Q: What does PBEsol on r2SCAN+rVV10 geometries give for SmScO3 crystallized in a perovskite lattice (orthorhombic Pnma, fully relaxed, pseudocubic setting with a ≤ b ≤ c) (remark: not checked against measurements)?
A: The mean Born effective charge of Sm along a is 3.59 e, the mean Born effective charge of Sm along b is 4.09 e, the mean Born effective charge of Sm along c is 4.09 e, the mean Born effective charge of Sc along a is 3.97 e, the mean Born effective charge of Sc along b is 4.07 e and the mean Born effective charge of Sc along c is 4.07 e.